4H-SiC, F at an interstitial site, 4H, q = +1 by DFT-PBEsol (remark: rough, as an atom is too loosely held to be harmonic) => on-site IFC of F (softest axis) 1.4 eV/Å², F self-force constant in the principal direction of intermediate stiffness 5.6 eV/Å², on-site force constant of F along the stiffest direction 36.5 eV/Å²